Within Boltzmann equation in the hybrid HSE06, with Pd's mass set to 63.5, PdCuO2 [Pmna, No. 53] (temperature: 300, mass of: Pd, mass: 63.5) is found to have a mean width of the phonons, as a share of their frequency, at 300 K by the Boltzmann equation in HSE06, with one element's mass changed of 0.55 %, a share of the lattice thermal conductivity that is tunnelling between modes at 300 K by the Boltzmann equation in HSE06, with one element's mass changed of 0.25 %, a share of the heat-carrying phonons' scattering that is by four-phonon collisions at 300 K by the Boltzmann equation in HSE06, with one element's mass changed of 7.3 % and a free path beyond which half of the heat is carried at 300 K by the Boltzmann equation in HSE06, with one element's mass changed of 179.2 nm.